Calculated properties

amorphous In-Zn oxide (In:Zn = 1:5), Zn atom (bonded to 4 O; 3.40 Å from the defect) at an O vacancy (charge 0; the missing O was bonded to 4 Zn; nearest metals Zn at 1.6 Å, Zn at 1.7 Å, Zn at 1.8 Å, Zn at 2.5 Å and In at 3.0 Å)
functional: LAK on r²SCAN geometries
remark: such values missed their lab check; a learned potential made the glass; it may ionize in a larger cell
⁶⁷Zn C_Q: 19.4 MHz

amorphous indium gallium zinc oxide with an atomic ratio of In:Ga:Zn = 1:1:2, Zn atom (bonded to 3 O; to 4 O without the defect; 2.26 Å from the defect) at an O vacancy (charge 0; the missing O was bonded to 1 Ga and 3 Zn; nearest metals Ga at 1.4 Å, Zn at 1.7 Å, Zn at 1.7 Å, Zn at 2.3 Å and Zn at 3.3 Å)
functional: LAK on r²SCAN geometries
remark: such values missed their lab check; a learned potential made the glass
⁶⁷Zn C_Q: 44.6 MHz

amorphous gallium-zinc oxide (2:1 Ga:Zn), Zn atom (bonded to 4 O; 2.70 Å from the defect) at an O vacancy holding two H (charge +2; as one H on metal and a hydroxyl; the missing O was bonded to 2 Ga and 1 Zn; nearest metals Zn at 1.7 Å, Ga at 1.8 Å, Ga at 3.1 Å, Ga at 3.3 Å and Ga at 3.3 Å)
functional: r²SCAN
remark: such values missed their lab check; a learned potential made the glass; includes a lasting rearrangement of the glass; the sign means little, as η is near 1
⁶⁷Zn C_Q: 27.4 MHz
quadrupolar asymmetry: 0.96

amorphous gallium-zinc oxide (1:1 Ga:Zn), Zn atom (bonded to 4 O; 3.59 Å from the defect) at an O vacancy holding one H (charge +1; as H on metal; the missing O was bonded to 2 Ga and 1 Zn; nearest metals Ga at 1.8 Å, Zn at 2.0 Å, Ga at 3.1 Å, Ga at 3.5 Å and Zn at 3.6 Å)
functional: HSE06 on r²SCAN geometries
remark: such values missed their lab check; a learned potential made the glass
⁶⁷Zn C_Q: 22.8 MHz

amorphous indium-zinc oxide (2:1 In:Zn), Zn atom (bonded to 4 O and 1 H; to 4 O without the defect; 2.03 Å from the defect) at interstitial H (charge -1; as H on metal; nearest metals Zn at 2.0 Å, In at 2.0 Å, Zn at 2.0 Å, Zn at 2.3 Å and Zn at 3.1 Å)
functional: r²SCAN
remark: such values missed their lab check; a learned potential made the glass; it may ionize in a larger cell; usually not the lowest form at this charge
⁶⁷Zn C_Q: 26.5 MHz
quadrupolar asymmetry: 0.65

amorphous indium-zinc oxide (1:2 In:Zn), Zn atom (bonded to 4 O; 3.87 Å from the defect) at interstitial H (charge -1; as H on metal; nearest metals Zn at 1.7 Å, Zn at 1.7 Å, Zn at 2.6 Å, Zn at 2.7 Å and Zn at 2.9 Å)
functional: r²SCAN
remark: such values missed their lab check; a learned potential made the glass; usually not the lowest form at this charge; includes a lasting rearrangement of the glass
⁶⁷Zn C_Q: -24.9 MHz
quadrupolar asymmetry: 0.59

amorphous gallium-zinc oxide (1:2 Ga:Zn), Zn atom (bonded to 4 O; 3.31 Å from the defect) at an O vacancy (charge 0; the missing O was bonded to 1 Ga and 3 Zn; nearest metals Ga at 1.4 Å, Zn at 1.6 Å, Zn at 2.2 Å, Zn at 2.3 Å and Zn at 3.2 Å)
functional: HSE06 on r²SCAN geometries
remark: such values missed their lab check; a learned potential made the glass; the sign means little, as η is near 1
⁶⁷Zn C_Q: -33.0 MHz

amorphous indium gallium zinc oxide with an atomic ratio of In:Ga:Zn = 1:3:6, Zn atom (bonded to 4 O; 3.54 Å from the defect) at an O vacancy (charge +2; the missing O was bonded to 1 In and 3 Zn; nearest metals Zn at 2.2 Å, Zn at 2.2 Å, Zn at 2.3 Å, In at 2.4 Å and Zn at 3.0 Å)
functional: LAK on r²SCAN geometries
remark: such values missed their lab check; a learned potential made the glass; includes a lasting rearrangement of the glass
⁶⁷Zn C_Q: 13.7 MHz

amorphous Ga-Zn oxide (Ga:Zn = 1:5), Zn atom (bonded to 4 O; 3.73 Å from the defect) at interstitial H (charge -1; as a hydroxyl; nearest metals Ga at 2.4 Å, Zn at 2.6 Å, Zn at 2.7 Å, Zn at 2.8 Å and Zn at 2.8 Å)
functional: LAK on r²SCAN geometries
remark: such values missed their lab check; a learned potential made the glass; metals trap two of the electrons, and in HSE06 such forms are almost never as stable as charge +1; includes a lasting rearrangement of the glass
⁶⁷Zn C_Q: -15.6 MHz

a-InGaZnO4 model prepared by cooling at 3 K/ps, Zn atom (bonded to 4 O at 1.85 to 2.14 Å), non-defective cell, melt-quench realization 6
functional: LAK on r²SCAN geometries
remark: such values missed their lab check; a learned potential made the glass
⁶⁷Zn C_Q: 34.2 MHz

amorphous indium gallium zinc oxide with an atomic ratio of In:Ga:Zn = 2:1:2, Zn atom (bonded to 4 O; to 5 O without the defect; 3.65 Å from the defect) at an O vacancy (charge +2; the missing O was bonded to 1 In, 1 Ga and 1 Zn; nearest metals Zn at 2.7 Å, Zn at 2.7 Å, Ga at 2.8 Å, In at 3.1 Å and Ga at 3.6 Å)
functional: r²SCAN
remark: such values missed their lab check; a learned potential made the glass; includes a lasting rearrangement of the glass; the sign means little, as η is near 1
⁶⁷Zn C_Q: 17.2 MHz
quadrupolar asymmetry: 0.95

amorphous indium gallium zinc oxide with an atomic ratio of In:Ga:Zn = 5:1:6, Zn atom (bonded to 4 O; 3.65 Å from the defect) at an O vacancy holding one H (charge -1; as H on metal; the missing O was bonded to 2 In and 1 Ga; nearest metals Ga at 1.6 Å, In at 1.7 Å, In at 2.4 Å, Zn at 3.3 Å and Zn at 3.7 Å)
functional: LAK on r²SCAN geometries
remark: such values missed their lab check; a learned potential made the glass; it may ionize in a larger cell; metals trap two of the electrons, and in HSE06 such forms are almost never as stable as charge +1
⁶⁷Zn C_Q: 18.7 MHz